Computed values

Compound; Symmetry; System; Functional; Remark; Result
the gas-phase dissociation TiCl3(NSi2H6)⁻ → TiCl2(NSi2H6) + Cl⁻; -; -; ωB97M-V//ωB97X-D3(BJ); not checked against measurements; ΔE of dissociation at 0 K 3.04 eV
C dangling bond (backed by three Si, a C adatom on the hollow site) near the interface of SiO2 on the polar faces of 4H-SiC (model 3); -; 0.4 Å into the amorphous SiO2 from interface 1, the Si face, (0001), of 4H-SiC against SiO2, Fermi level at the VBM of 4H-SiC, against H2 molecules; HSE06; "one site in one model; not checked against measurements"; "E_f from the H-passivated site, q = +1 2.30 eV; E_f from the H-passivated site, q = 0 2.46 eV; E_f from the H-passivated site, q = -1 4.59 eV"
4H-SiC; P6₃mc, #186; substitutional nickel impurity at the silicon site, 4H polytype, charge 0, spin 1, on the hexagonal site of Si, about Cs symmetry, nucleus: Si with 4 C at 1.88 to 1.89 Å, 3.1 Å from the atom with the most spin, mean of 2 alike; HSE06; -; "net spin within the atom's Voronoi cell 0.013 electrons; integrated s spin density inside the atomic PAW sphere 0.002 electrons; p-projected spin magnetization within the atom's PAW sphere 0.004 electrons; d-projected spin magnetization within the atom's PAW sphere 0.002 electrons"
wurtzite AlN doped with 8.33% Lu on the cation sites; -; (0001) film, 0% biaxial strain, one Al₄₄Lu₄N₄₈ SQS; PBEsol; the same calculation in r2SCAN+rVV10 missed its lab check; electromechanical coupling coefficient k_t² 10.0 %